Simulation summary

[PET-OMat, on slabs that it relaxed and DFT didn't] NaCu₂P (#63): area-weighted surface energy ⟨γ⟩ from the Wulff construction (MLIP-relaxed slabs, no DFT relaxation) = 0.41 J m⁻², fraction of the equilibrium crystal shape covered by its dominant {hkl} family, from slabs relaxed only with a machine-learning potential = 53 %, Wulff shape flatness (slabs relaxed with an MLIP only) = 2.14, elongation of the equilibrium crystal shape from slabs relaxed only with a machine-learning interatomic potential = 1.11, Wulff particle sphericity Ψ (slabs relaxed by MLFF only) = 0.79